Simulation summary

crystal	symmetry	case	functional	result
CoSbSe<sub>4</sub>	No. 12	-	rVV10	volume per atom 23.2 Å^3/atom
BaCuSeF	No. 129	-	DFT (PBEsol)	reciprocal of the direction-averaged inverse hole effective mass 0.648 m₀
BaNb5O8	P4/m	-0.75% biaxial strain in the (001) plane	DFT (PBEsol)	theoretical energy gap 0.00 eV
RbNa<sub>2</sub>P	No. 160	-	DFT (PBEsol)	N(E) within ~0.2 eV of E<sub>F</sub> 0.202 states/eV per atom; average Fermi velocity 1.274 10⁵ m/s; VRH shear modulus G 9.10 GPa; Hill-averaged Young's modulus 22.89 GPa; C11 44.53 GPa; C12 13.52 GPa